Computed values

Calculations on a Ga atom (bonded to 4 O; 3.90 Å from the defect) at interstitial H (charge -1; as a hydroxyl; nearest metals Ga at 2.6 Å, Ga at 2.6 Å, Ga at 2.8 Å, Ga at 2.8 Å and In at 3.0 Å) in a-In-Ga-O (cation ratio In:Ga = 1:5) with DFT (r2SCAN) (remark: such values missed their lab check; a learned potential made the glass; the structure isn't a minimum in HSE06; metals trap two of the electrons, and in HSE06 such forms are almost never as stable as charge +1; includes a lasting rearrangement of the glass; the sign means little, as η is near 1) yield a NQCC C_Q for Ga-71 of 18.5 MHz and an asymmetry parameter of the nuclear quadrupole interaction of 0.96.